RPBE//rev-vdW-DF2 gives CH3* → CH2* + H* on Ir(100) a barrier height from the adsorbed reactant to the transition state of 0.15 eV.